First-principles data

KHCl2 [P21/m], on the lattice of TlHCl2; rev-vdW-DF2; GH 3.66 GPa; E_Hill 9.31 GPa; Poisson's ratio (Voigt–Reuss–Hill average) 0.273
In2PAs [P-4m2]; DFT (PBEsol); GH 29.06 GPa; E_Hill 75.19 GPa; structural energy difference relative to the P3m1 form -7.03 meV atom⁻¹; Poisson's ratio (Voigt–Reuss–Hill average) 0.294; empirically predicted hardness HV 4.389 GPa; vL (polycrystal) 4.373 km s⁻¹
CaSc2O4 [Fd-3m]; MACE-MPA-0+D3(BJ) (machine-learned potential); GH 43.53 GPa; E_Hill 117.5 GPa; elastic stiffness coefficient c11 159.7 GPa; elastic stiffness coefficient c12 115.7 GPa; elastic stiffness coefficient c44 68.52 GPa; Poisson's ratio (Voigt–Reuss–Hill average) 0.350
Li2GaMnSe4 [P2/m]; PET-OMat-S (machine-learned potential); GH 23.66 GPa; E_Hill 60.01 GPa; Poisson's ratio (Voigt–Reuss–Hill average) 0.268; vL (polycrystal) 3.914 km s⁻¹; shear sound speed (polycrystalline) 2.202 km s⁻¹; Debye temperature from elastic wave velocities 271.8 K
LuCuSn2 [P4/nmm]; DFT (PBEsol); GH 40.07 GPa; E_Hill 102.8 GPa; elastic stiffness coefficient c11 135.7 GPa; elastic stiffness coefficient c12 61.08 GPa; elastic stiffness coefficient c13 50.45 GPa; elastic stiffness coefficient c33 117.1 GPa
MgSiBi2 [P4/mmm]; PET-OMat-S (machine-learned potential); GH 9.15 GPa; E_Hill 25.91 GPa; elastic stiffness coefficient c11 63.81 GPa; elastic stiffness coefficient c12 47.94 GPa; elastic stiffness coefficient c13 43.18 GPa; elastic stiffness coefficient c33 66.31 GPa
CsCoBr3 [P63/mmc]; MACE-MPA-0 (machine-learned potential); GH 5.44 GPa; E_Hill 13.99 GPa; elastic stiffness coefficient c11 18.86 GPa; elastic stiffness coefficient c12 6.03 GPa; elastic stiffness coefficient c13 4.57 GPa; elastic stiffness coefficient c33 31.91 GPa
CoNiCu2 [P-6m2]; SevenNet-l3i5 (machine-learned potential); GH 59.95 GPa; E_Hill 162.6 GPa; elastic stiffness coefficient c11 282.0 GPa; elastic stiffness coefficient c12 164.2 GPa; elastic stiffness coefficient c13 117.2 GPa; elastic stiffness coefficient c33 334.6 GPa
Ba2SnOS3 [Immm]; DFT (PBEsol); GH 30.14 GPa; E_Hill 78.14 GPa; Poisson's ratio (Voigt–Reuss–Hill average) 0.296; vL (polycrystal) 4.534 km s⁻¹; shear sound speed (polycrystalline) 2.438 km s⁻¹
Pd3InSn2 [P63/mmc]; PET-OMAD-S (machine-learned potential); GH 37.68 GPa; E_Hill 101.5 GPa; Γ-point frequency of the computational cell's topmost phonon branch 250.9 cm-1; E − E(P6/mmm order, 60% unlike pairs) 38.24 meV atom⁻¹; Poisson's ratio (Voigt–Reuss–Hill average) 0.347; vL (polycrystal) 4.157 km s⁻¹
B4Al3Sb4As3 [Imm2]; PET-OMat-S (machine-learned potential); GH 36.86 GPa; E_Hill 95.39 GPa; Poisson's ratio (Voigt–Reuss–Hill average) 0.294; empirically predicted hardness HV 5.565 GPa; vL (polycrystal) 5.139 km s⁻¹; shear sound speed (polycrystalline) 2.776 km s⁻¹
CaPdBN [P4/nmm]; DFT (PBEsol); GH 72.02 GPa; E_Hill 183.1 GPa; elastic stiffness coefficient c11 203.7 GPa; elastic stiffness coefficient c12 93.17 GPa; elastic stiffness coefficient c13 83.75 GPa; elastic stiffness coefficient c33 279.8 GPa
Nb2CoNi2Si4 [P3m1]; PET-OMat-S (machine-learned potential); GH 51.02 GPa; E_Hill 137.9 GPa; elastic stiffness coefficient c11 213.6 GPa; elastic stiffness coefficient c12 123.8 GPa; elastic stiffness coefficient c13 124.2 GPa; elastic stiffness coefficient c33 222.5 GPa
VPO5 [P4/nmm], started as P4/n; BEEF-vdW; GH 31.10 GPa; E_Hill 78.23 GPa; elastic stiffness coefficient c11 241.7 GPa; elastic stiffness coefficient c12 83.72 GPa; elastic stiffness coefficient c13 12.14 GPa
BaGe2 [P6/mmm]; MACE-MPA-0 (machine-learned potential); GH 13.57 GPa; E_Hill 36.87 GPa; structural energy difference relative to the I41/amd form 17.74 meV atom⁻¹; Poisson's ratio (Voigt–Reuss–Hill average) 0.358
TiSnPt2S8 [P2/m]; r²SCAN+rVV10; GH 27.50 GPa; E_Hill 68.13 GPa; Poisson's ratio (Voigt–Reuss–Hill average) 0.239
BeCd5Se6 [P3m1]; SevenNet-l3i5 (machine-learned potential); GH 11.65 GPa; E_Hill 32.27 GPa; elastic stiffness coefficient c11 57.78 GPa; elastic stiffness coefficient c12 42.24 GPa; elastic stiffness coefficient c13 34.25 GPa; elastic stiffness coefficient c33 85.46 GPa
Cu2Ag6In [Immm]; SevenNet-l3i5 (machine-learned potential); GH 16.61 GPa; E_Hill 46.96 GPa; Poisson's ratio (Voigt–Reuss–Hill average) 0.414; vL (polycrystal) 3.437 km s⁻¹; shear sound speed (polycrystalline) 1.319 km s⁻¹; Debye temperature from elastic wave velocities 172.6 K
C30H12S4 [P-1]; r²SCAN+D3(BJ); GH 2.44 GPa; E_Hill 6.64 GPa; Poisson's ratio (Voigt–Reuss–Hill average) 0.363
TaW4CrN6 [P-6m2]; MACE-MPA-0 (machine-learned potential); GH 154.1 GPa; E_Hill 406.0 GPa; elastic stiffness coefficient c11 610.0 GPa; elastic stiffness coefficient c12 307.6 GPa; elastic stiffness coefficient c13 215.5 GPa; elastic stiffness coefficient c33 644.2 GPa
In6AlAs7 [R3m]; PET-OMAD-S (machine-learned potential); GH 25.73 GPa; E_Hill 66.76 GPa; elastic stiffness coefficient c11 95.27 GPa; elastic stiffness coefficient c12 37.51 GPa; elastic stiffness coefficient c13 31.76 GPa; elastic stiffness coefficient c33 101.9 GPa
ZnTiBr6 [Fm-3m]; DFT (PBEsol); GH 15.01 GPa; E_Hill 39.69 GPa; elastic stiffness coefficient c11 64.62 GPa; elastic stiffness coefficient c12 23.65 GPa; elastic stiffness coefficient c44 12.16 GPa
LaGaB2O6 [R-3]; DFT (PBEsol); GH 52.69 GPa; E_Hill 142.1 GPa; elastic stiffness coefficient c11 294.9 GPa; elastic stiffness coefficient c12 132.0 GPa; elastic stiffness coefficient c13 109.8 GPa
Cs2PdF3Cl [Amm2]; PET-MAD-S 1.6 (machine-learned potential); GH 9.06 GPa; E_Hill 23.41 GPa; Poisson's ratio (Voigt–Reuss–Hill average) 0.292; vL (polycrystal) 2.692 km s⁻¹; shear sound speed (polycrystalline) 1.460 km s⁻¹; Debye temperature from elastic wave velocities 163.8 K